Calculated properties

HSE06 run on Na2SrO2 (P-3m1), (11-20) surface plane, 5.6 Å film finished: valence band maximum below the vacuum level = 4.2 eV
HSEsol+SOC run on NbIr2Cu, (100)-cut slab, about 8 Å thick ({110} on the underlying tetragonal axes), with Pd for the outermost Cu finished: WF = 4.8 eV
PBEsol run on Ca3HfZr2N6 (C2/m), (100) surface plane, 7.0 Å film finished: γ_surf = 1.1 J m⁻²
r²SCAN run on Sc2Mo2C3 (C2/m) finished: mean atomic volume = 13 Å³ per atom